Computed values

[HSE06 on r2SCAN geometries] amorphous In-Ga mixed oxide with a molar In-to-Ga ratio of 2:1, In atom (bonded to 5 O and 1 H; to 6 O without the defect; 2.17 Å from the defect) at an O vacancy holding one H (charge +1; as H on metal; the missing O was bonded to 2 In and 1 Ga; nearest metals Ga at 1.9 Å, In at 2.1 Å, In at 2.2 Å, In at 3.4 Å and In at 3.6 Å) (remark: such values missed their lab check, which had only other elements; a learned potential made the glass): quadrupole coupling C_Q of ¹¹⁵In = -340 MHz
[LAK on r2SCAN geometries] amorphous-phase InGaZnO4, In atom (neighbours O at 2.00, 2.13 and 2.15 Å; H at 1.73 Å; nearest metal Zn at 3.29 Å; 1.73 Å from the defect) at an O vacancy with one H 3.5 Å away (charge -1; as H on metal; the missing O was bonded to 3 In and 1 Zn; the metals nearest to the vacant site are Zn at 1.5 Å, Zn at 1.7 Å, Zn at 1.8 Å, Zn at 2.4 Å and Zn at 3.2 Å) (remark: such values missed their lab check, which had only other elements; a learned potential made the glass; metals trap two of the electrons, and in HSE06 such forms are almost never as stable as charge +1; includes a lasting rearrangement of the glass): quadrupole coupling C_Q of ¹¹⁵In = -410 MHz, field-gradient asymmetry η = 0.25
[HSE06 on r2SCAN geometries] amorphous In-Zn mixed oxide with a molar In-to-Zn ratio of 5:1, In atom (neighbours O at 2.08, 2.09, 2.12, 2.17 and 2.19 Å; nearest metal Zn at 3.26 Å; 2.47 Å from the defect) at an O vacancy (charge +2; the missing O was bonded to 3 In; nearest metals In at 2.5 Å, In at 2.6 Å, In at 2.6 Å, In at 3.4 Å and In at 3.4 Å) (remark: such values missed their lab check, which had only other elements; a learned potential made the glass; the sign means little, as η is near 1): quadrupole coupling C_Q of ¹¹⁵In = -96 MHz, field-gradient asymmetry η = 0.99
[r2SCAN] amorphous In2O3, In atom (bonded to 6 O at 2.12 to 2.34 Å), defect-free, quenched sample 7 (remark: such values missed their lab check, which had only other elements; a learned potential made the glass): quadrupole coupling C_Q of ¹¹⁵In = 151 MHz, field-gradient asymmetry η = 0.27
[r2SCAN] amorphous phase of In-Ga-Zn-O with 2:3:1 cation stoichiometry, In atom (bonded to 4 O; to 5 O without the defect; 2.37 Å from the defect) at an O vacancy holding one H (charge +1; as H on metal; the missing O was bonded to 2 In and 2 Ga; nearest metals Ga at 1.9 Å, Ga at 2.2 Å, In at 2.4 Å, In at 2.4 Å and Zn at 3.5 Å) (remark: such values missed their lab check, which had only other elements; a learned potential made the glass): quadrupole coupling C_Q of ¹¹⁵In = 417 MHz, field-gradient asymmetry η = 0.58
[LAK on r2SCAN geometries] amorphous phase of In-Ga-Zn-O with 3:2:1 cation stoichiometry, In atom (bonded to 6 O; 2.64 Å from the defect) at interstitial H (charge +1; as a hydroxyl; nearest metals Ga at 2.5 Å, In at 2.6 Å, In at 2.8 Å, In at 3.1 Å and In at 3.3 Å) (remark: such values missed their lab check, which had only other elements; a learned potential made the glass): quadrupole coupling C_Q of ¹¹⁵In = -60 MHz
[HSE06 on r2SCAN geometries] amorphous phase of In-Ga-Zn-O with 3:1:1 cation stoichiometry, In atom (bonded to 6 O; 3.59 Å from the defect) at an O vacancy holding one H (charge +1; as H on metal; the missing O was bonded to 2 In and 1 Ga; nearest metals Ga at 1.8 Å, In at 2.1 Å, In at 2.6 Å, In at 3.2 Å and In at 3.7 Å) (remark: such values missed their lab check, which had only other elements; a learned potential made the glass): quadrupole coupling C_Q of ¹¹⁵In = -81 MHz
[r2SCAN] amorphous In-Zn mixed oxide with a molar In-to-Zn ratio of 1:2, In atom (bonded to 5 O; to 6 O without the defect; 2.46 Å from the defect) at an O vacancy (charge +2; the missing O was bonded to 2 In and 2 Zn; nearest metals Zn at 1.9 Å, In at 1.9 Å, Zn at 2.0 Å, In at 2.5 Å and Zn at 3.0 Å) (remark: such values missed their lab check, which had only other elements; a learned potential made the glass): quadrupole coupling C_Q of ¹¹⁵In = -194 MHz, field-gradient asymmetry η = 0.29
[r2SCAN] amorphous phase of In-Ga-Zn-O with 4:1:1 cation stoichiometry, In atom (bonded to 5 O at 2.03 to 2.53 Å), pristine, quenched model 7 (remark: such values missed their lab check, which had only other elements; a learned potential made the glass): quadrupole coupling C_Q of ¹¹⁵In = 248 MHz, field-gradient asymmetry η = 0.60
[HSE06 on r2SCAN geometries] amorphous In-Zn mixed oxide with a molar In-to-Zn ratio of 2:1, In atom (bonded to 6 O; to 5 O without the defect; 2.81 Å from the defect) at an O vacancy (charge 0; the missing O was bonded to 4 In; nearest metals In at 1.7 Å, In at 2.4 Å, In at 2.5 Å, In at 2.8 Å and Zn at 3.7 Å) (remark: such values missed their lab check, which had only other elements; a learned potential made the glass; includes a lasting rearrangement of the glass): quadrupole coupling C_Q of ¹¹⁵In = 349 MHz
[LAK on r2SCAN geometries] amorphous In-Ga mixed oxide with a molar In-to-Ga ratio of 1:2, In atom (bonded to 6 O; 3.31 Å from the defect) at interstitial H (charge -1; as a hydroxyl; nearest metals Ga at 2.3 Å, Ga at 2.5 Å, In at 2.5 Å, Ga at 2.9 Å and In at 3.0 Å) (remark: such values missed their lab check, which had only other elements; a learned potential made the glass; metals trap two of the electrons, and in HSE06 such forms are almost never as stable as charge +1; includes a lasting rearrangement of the glass): quadrupole coupling C_Q of ¹¹⁵In = -168 MHz
[LAK on r2SCAN geometries] amorphous phase of In-Ga-Zn-O with 3:1:2 cation stoichiometry, In atom (bonded to 6 O; 3.92 Å from the defect) at an O vacancy holding two H (charge 0; as two H on metals; the missing O was bonded to 2 In, 1 Ga and 1 Zn; nearest metals In at 2.0 Å, In at 2.2 Å, Ga at 2.3 Å, Zn at 2.8 Å and Ga at 3.3 Å) (remark: such values missed their lab check, which had only other elements; a learned potential made the glass; includes a lasting rearrangement of the glass): quadrupole coupling C_Q of ¹¹⁵In = 255 MHz